DFT results

HSE06 predicts that the nitrogen–gallium complex (N_O–Ga_Si) in alpha-quartz SiO2 (charge +1, spin 1/2, about C1 symmetry, nucleus: Ga with 3 O at 1.74 to 2.06 Å and 1 N at 1.95 Å, part of the defect, 1.95 Å from the atom with the most spin) (remark: the isotropic part lacks core polarization) has a gallium-69 hyperfine parameter along the principal axis of weakest coupling of -93.6 MHz, an intermediate-magnitude principal value of the ⁶⁹Ga hyperfine tensor of -97.8 MHz and a gallium-69 hyperfine parameter along the principal axis of strongest coupling of -104 MHz.
HSE06-D3//r²SCAN+rVV10 predicts that the H2S/m-HfO2(-111) adsorption system, fluorinated surface with 18.3 fluorine atoms/nm² (molecularly adsorbed at 0.76 per nm²) (remark: not checked against measurements; the surface is metastable, as it has a lower form; a bond of the surface opens) has an E_slab+ads − E_slab − E_ads,free of -0.72 eV.
r²SCAN+rVV10 gives Hf0.5Zr0.5O2 (polar orthorhombic Pca2₁) doped with Sc on 6.25% of the cation sublattice and charge-balanced by vacancies on 1.56% of O sites (ε = +3% (biaxial), (111) film, Hf15Zr15Sc2O63 SQS supercell, uniform P reversal, spacer and polar layers trading places) (remark: the band's highest image may be no saddle) a transition-state cell volume normalized per cation site of 36.39 Å³ and a theoretical electronic band gap (at the transition state) of 4.0 eV.
PBE0-D3(BJ) on r²SCAN+rVV10 geometries gives the reaction Si-N + NH3 → Si-NH2 + H-N of one molecule with one Si-N bond in amorphous SiOCN containing 11 atomic percent hydrogen (modeled as Si40O40N18C10H14) (at a single typical bond 1.77 Å long, where the attacked Si has 1 Si–O, 2 Si–N and 1 Si–C bonds and the leaving N has 3 N–Si bonds, the reacting one at 107° and 122° to the others) (remark: barely checked against measurements; the glass is a bond-switching model; probably about 0.2 eV too low, to judge by coupled cluster on molecules; leaves out any barrier to the bond's final parting) a transition state energy E_TS (referenced to the free gas and pristine glass) of 3.44 eV.
r²SCAN on HSE06 geometries gives P on O's site in beta-Ga2O3 [C2/m] (charge +2, spin 1/2, on the O site with 3 Ga at a mean 1.91 Å, about C1 symmetry) (remark: this charge is never the stable one) a spin population summed over all Ga atoms of 0.08 electrons, a spin population summed over all O atoms of 0.34 electrons and a spin population summed over all P atoms of 0.57 electrons.
PBEsol + Kubo-Greenwood gives a-W45B30N25 (liquid-quenched, without atomic vibrations) (remark: the same calculation in r2SCAN missed its lab check on glasses; some light atoms bonded to each other; a learned potential made the glass) an electrical resistivity in the T → 0 limit of 230 micro-ohm cm.
r2SCAN predicts that diffusion of the Co vacancy along the coincidence interface of Si-terminated CoSi2(111) with N-terminated wurtzite AlN(000-1) (matched at 9:13 surface cells, rotated by 13.9°, AlN strained by 0.7% and 0.7%) (remark: this method missed its lab check; an idealized interface) has a migration activation energy E_a,m parallel to [-101] of 2.41 eV, a migration activation energy E_a,m parallel to [1-21] of 2.77 eV, a minimum migration barrier over directions, relative to the bulk value of -0.22 eV and a migration barrier in the easiest direction minus the bulk's, plus the segregation energy of -1.48 eV.
HSE06 on r²SCAN geometries predicts that an H atom (neighbours Zn at 1.72 Å (which has 3 O), In at 2.10 Å (5 O); nearest O at 2.60 and 2.63 Å; H at 1.74 Å) with the most spin in its sphere at an O vacancy holding two H (charge +1; as two H on metals; the missing O was bonded to 4 In and 1 Zn; nearest metals Zn at 1.9 Å, In at 2.4 Å, In at 2.6 Å, In at 2.8 Å and In at 2.8 Å) in amorphous ternary oxide containing indium and zinc in a mole ratio of 5 to 1 (remark: a learned potential made the glass; the structure isn't a minimum in HSE06; this form is never the stable one in HSE06) has a Fermi contact term of the ¹H hyperfine interaction of 660 MHz, a smallest-magnitude principal value of the ¹H hyperfine tensor of 657 MHz, a ¹H hyperfine interaction along the principal axis of second-strongest coupling of 659 MHz and a ¹H hyperfine coupling tensor principal component (largest in magnitude) of 663 MHz.
scalar-relativistic r²SCAN gives a pair of neutral Li and W atoms in vacuum (lowest-energy electronic state found) an energy of the highest occupied orbital at an internuclear distance of 0.125 Å of -5.23 eV, an energy of the highest occupied orbital at an internuclear distance of 0.15 Å of -5.18 eV, an energy of the highest occupied orbital at an internuclear distance of 0.2 Å of -5.16 eV, an energy of the highest occupied orbital at an internuclear distance of 0.25 Å of -5.20 eV, an energy of the highest occupied orbital at an internuclear distance of 0.3 Å of -5.19 eV and an energy of the highest occupied orbital at an internuclear distance of 0.35 Å of -4.88 eV.
LAK on r²SCAN geometries predicts that a Ga atom (neighbours O at 1.79, 1.80 and 1.84 Å; nearest metal Zn at 2.85 Å; 1.9 Å from the defect) at an O vacancy (charge +1; the missing O was bonded to 2 In and 1 Ga; nearest metals In at 1.6 Å, Ga at 1.9 Å, Zn at 2.5 Å, In at 2.8 Å and Ga at 3.0 Å) in low-density amorphous structure of InGaZnO4 at 4.75 grams per cubic centimetre (remark: not checked against measurements; a learned potential made the glass; the isotropic part lacks core polarization; this form is never the stable one in HSE06) has a ⁶⁹Ga isotropic hyperfine coupling constant of 374 MHz, a gallium-69 principal hyperfine value of least magnitude of 327 MHz, an intermediate-magnitude principal value of the ⁶⁹Ga hyperfine tensor of 329 MHz and a gallium-69 principal hyperfine parameter A of largest magnitude of 468 MHz.
PBEsol gives AlNi [Pm-3m, no. 221] ((123)[11-1] shear loading, all other σ_ij = 0) a Cauchy shear stress τ under 21% shear deformation of 10.5 GPa, a Cauchy shear stress τ under 24.5% shear deformation of 11.5 GPa, a Cauchy shear stress τ under 28% shear deformation of 11.6 GPa, a Cauchy shear stress τ under 29.8% shear deformation of 11.5 GPa and a Cauchy shear stress τ under 31.5% shear deformation of 10.9 GPa.
transition-state theory on r²SCAN+rVV10 predicts that the reaction Ru(tmm)(CO)3 → Ru(tmm)(CO)3* (between the inhibitors; Ru(tmm)(CO)3 = tricarbonyl(trimethylenemethane)ruthenium) at a full inhibitor layer of trimethylamine (bound by NMe3 → C3H8N* + ½ H2; 3.2 per nm²), less one molecule per cell, on clean Ru(0001) surface (1.57 nm² surface unit cell, gas-phase pressure of 10 Pa) (remark: not checked against measurements; from a constrained structure, not a true saddle; the top may be a constrained point on the way into the layer; with estimated vibrations) has a log10 of the first-order pre-exponential factor for reaction of the adsorbed species in s⁻¹ at 250 °C of 12.8 and a common logarithm of the forward reaction rate coefficient (per second, from the adsorbed state) at 250 °C of 9.8.
PBEsol on r²SCAN geometries gives amorphous silicon oxycarbide with 9% C and without H, containing one interstitial Li atom (E_F − E_VBM = E_g/2) (remark: not checked against measurements; the glass is a bond-switching model) an equilibrium charge state of 1 e.
r²SCAN+rVV10 gives a surface Cu atom (bonded to 9 Cu, and to N of the adsorbate; 0.1 Å above the adsorbate-free surface's top heavy atom; one of 2 alike) beside intact adsorbed ethylenediamine on clean Cu(111) surface (adsorbed at an areal density of 1.14/nm²) a lower end of the Cu–Cu bond-length range of 2.54 Å, a Cu-Cu bond length (max) of 2.58 Å and a distance from surface Cu to the bonded N atom of the adsorbate of 2.11 Å.
PBEsol predicts that randomly distributed N interstitials in Mo [Im-3m, no. 229] (3.0 defects per 100 lattice sites) has a mass density of 10.4 g/cm3 and a volume change relative to the perfect crystal with the same number of lattice sites (uncertainty at least 0.5 percentage points) of 1.5 %.
ωB97M-V//ωB97X-D3(BJ) predicts that gaseous ZnMe(OMe) (name: methoxo(methyl)zinc) has an E(cation//cation) − E(cation//neutral) of -0.33 eV.
r²SCAN+rVV10 with PBEsol's Born charges and ε∞ gives a Ruddlesden-Popper Sr3Ti2O7 supercell (2 f.u.) in which Ba replaces 2 of the Sr atoms (lowest arrangement found, stress-free, space group I4/mmm, the ideal Ruddlesden-Popper cell's axes a ≤ b, single domain at 0 K and fixed strain) (remark: this method missed its lab check) a ΔD/(ε_0 ΔE) along b between E = ±1 MV/cm of 144, a change in polarization along b on applying 1 MV/cm of 12.67 μC cm⁻² and a W_st (1 MV/cm, E ∥ b) of 4.69 J/cm³.
harmonic transition-state theory on r²SCAN+rVV10//rev-vdW-DF2 gives the reaction WHCp2* → WCp2* + H* on W(110) (remark: the same calculation in rev-vdW-DF2 missed its lab check on barriers) a log10(k_f/s⁻¹) at 200 °C of 12.1, a log10(k_f/s⁻¹) at 300 °C of 12.3, a log10(k_f/s⁻¹) at 400 °C of 12.4 and a log10 of the reverse rate constant in s⁻¹ at 300 °C, per site at unit coverages of 9.3.
r2SCAN predicts that a Zn atom (bonded to 4 O; 3.98 Å from the defect) at an O vacancy holding one H (charge -1; as H on metal; the missing O was bonded to 4 Zn; nearest metals Zn at 1.8 Å, Zn at 1.9 Å, Zn at 2.2 Å, Zn at 2.8 Å and Zn at 3.4 Å) in amorphous ternary oxide containing indium and zinc in a mole ratio of 1 to 5 (remark: not checked against measurements; a learned potential made the glass; it may ionize in a larger cell; metals trap two of the electrons, and in HSE06 such forms are almost never as stable as charge +1; without the cell's charged background, about 0.2 eV higher per unit of positive charge; with the core hole its sign may differ) has a Zn 1s binding energy shift in the initial-state approximation, relative to the Zn mean in the pristine film of 0.22 eV and a change in the atom's initial-state Zn 1s binding energy on introducing the defect of 0.03 eV.
r2SCAN gives a niobium substitutional (Nb_Si) in Si-I (q = +1) (remark: such values missed their lab check; one k-point can split like atoms by about 0.3 eV; the frozen core may make Si's shifts 10 to 20% too large) a ΔE_B(Si 2p) relative to the perfect crystal (initial state, mean of 3 atoms 2.5 Å from the defect centre) of 0.08 eV, a Si 2p binding energy shift relative to defect-free bulk in the initial-state approximation (single atom 2.8 Å from the defect centre) of 0.36 eV, a ΔE_B(Si 2p) relative to the perfect crystal (initial state, mean of 3 atoms 3.1 Å from the defect centre) of 0.52 eV, a ΔE_B(Si 2p) relative to the perfect crystal (initial state, mean of 3 atoms 3.8 Å from the defect centre) of 0.38 eV, a ΔE_B(Si 2p) relative to the perfect crystal (initial state, mean of 5 atoms 4.1 Å from the defect centre) of 0.28 eV and a ΔE_B(Si 2p) relative to the perfect crystal (initial state, mean of 3 atoms 5.4 Å from the defect centre) of 0.41 eV.
HSE06 predicts that interstitial H in a stack of amorphous HfO2 between Ti3AlC(001) electrodes (4.0 Å inside the electrode from interface 1, 7.2×10¹³ per cm²) (remark: one site in one model; run without spin) has an atoms-in-molecules (AIM) net charge on the hydrogen atom of -0.90 e.
B3LYP-D4/C-PCM with no outer waters gives the aqueous [WO2(C6H6O7)(OH)]⁻ ion (distorted octahedral, singlet, ligand bound by 1 alcohol O and 2 carboxyl O, protonated at carboxyl O ×2; ligand, in any protonation state: citrate) an O–H bond length for the most positively charged H of 0.978 Å, a zero-point vibrational energy (ZPVE) of 394.2 kJ mol⁻¹ and a CN(W) of 6.
HSE06 gives P21/c monoclinic Hf0.5Zr0.5O2 with 3.12% Gd and 3.12% Sc cation-site substitution and 1.56% compensating O-site vacancies (fully relaxed, single Hf15Zr15GdScO63 SQS) a ⟨ε^S⟩, static relative permittivity of 18.0, a lowest eigenvalue of the clamped static dielectric tensor of 15.3, an intermediate principal static dielectric constant at constant strain of 18.6 and a largest eigenvalue of the static dielectric tensor at fixed strain of 20.0.
transition-state theory on optB88-vdW//r²SCAN+rVV10 predicts that (dimethylamino)trimethylsilane adsorbed on bare WC(0001), ending in W (0.88 nm² surface unit cell, gas-phase pressure of 10 Pa) (remark: not checked against measurements; a lower, reacted state exists) has a log10 of the equilibrium fractional coverage by the intact molecule at 250 °C, ignoring reactions of -3.9.
PBEsol (partly with r²SCAN force constants) + T-matrix and Boltzmann transport predicts that germanium at the aluminum position (Ge_Al) in α-Al2O3 [R-3c, no. 167] (q = -1, defect density 1×10²⁰ cm⁻³, without phonon-carrier scattering, orientational average) (remark: the same calculation in r2SCAN missed its lab check on dopants that give free carriers; the defect's scattering is probably a little low) has a κ_ph at 300 K for a 20 nm phonon-boundary scattering length of 10.3 W/(m·K), a κ_ph at 300 K for a 100 nm phonon-boundary scattering length of 15.6 W/(m·K) and a κ_ph at 300 K for a 1000 nm phonon-boundary scattering length of 22.2 W/(m·K).
B3LYP-D4/C-PCM gives the SiGe model cluster Si(GeH3)2F-GeH3 at the second transition state of its silicon–germanium bond scission by HF in aqueous medium (3 further explicit waters, etchant at 1 mol/L, associative path; at this point: Si-Ge breaks and H transfer) a Si-Ge bond distance (bond to the leaving group) of 3.155 Å and a magnitude of the unstable-mode frequency of 80 cm⁻¹.
ωB97M-V without VV10//ωB97X-D3(BJ) gives gaseous TaCl4 (name: tantalum tetrachloride) a μ of 0.00 D.
r²SCAN+rVV10 predicts that a free-standing (001) slab of antipolar orthorhombic (Pbca) Hf0.5Zr0.5O2 with 2 cation layers (indexed with a = 10.0 Å, b = 5.2 Å, c = 5.1 Å, alternating Hf/Zr layers, no adsorbates) (remark: not checked against measurements; the film left that phase as it relaxed, and what it became depends on the search) has an average metal–oxygen bond distance for O bonded to 2 cations on the side with the lower vacuum level of 2.03 Å, an avg. O Bader charge (bound to 2 cations, lower-E_vac face) of -1.28 e, an average metal–oxygen bond distance for O bonded to 3 cations on the side with the lower vacuum level of 2.09 Å, an avg. O Bader charge (bound to 3 cations, lower-E_vac face) of -1.30 e, an average metal–oxygen bond distance for O bonded to 4 cations on the side with the lower vacuum level of 2.20 Å and an avg. O Bader charge (bound to 4 cations, lower-E_vac face) of -1.35 e.
r2SCAN predicts that the coincidence interface of Ir(111) with Si-terminated 3C-SiC(111) (4:3 supercell match, relative rotation 30°, with the strain (1.9% and 1.9%) applied to SiC) (remark: an idealized interface) has a smallest cross-interface Ir-C distance of 2.82 Å and a smallest cross-interface Ir-Si distance of 2.41 Å.
HSE06 predicts that oxygen vacancy (V_O) close to the interface between amorphous HfO2 and amorphous InGa3Zn2O8 (0.7 Å from interface 1 on the amorphous InGa3Zn2O8 side) (remark: one site in one model; shallow levels aren't counted; a nearby site is lower; a lower state of another sort isn't counted; a lower structure may be missing) has a charge state stable throughout the band gap of amorphous InGa3Zn2O8 of 2 e.
PBEsol gives BaCu2P4 [Fddd] (r2SCAN structure, axes a < b < c) a mean Fermi velocity v_F of 3.88 ×10⁵ m/s.
rev-vdW-DF2 predicts that crystalline IrF6 (Pnma molecular crystal, 4 f.u. per primitive cell) (remark: this method missed its lab check on differences between like compounds) has a zero-point energy difference (gas − solid) of -2.0 kJ mol⁻¹.